Calculated properties

When a Zn atom (neighbours O at 1.88, 1.88 and 1.90 Å; nearest metal Zn at 2.63 Å; 2.14 Å from the defect) at an O vacancy (charge +2; the missing O was bonded to 2 In and 2 Zn; nearest metals Zn at 2.1 Å, In at 2.2 Å, In at 2.6 Å, Zn at 2.8 Å and Zn at 3.1 Å) in amorphous In-Ga-Zn-O (In:Ga:Zn = 5:1:6) is calculated with r2SCAN ΔSCF (remark: not checked against measurements; a learned potential made the glass; without the cell's charged background, about 0.2 eV higher per unit of positive charge), the Zn 2p chemical shift in binding energy, referenced to the average of all Zn sites in the defect-free film is 0.87 eV.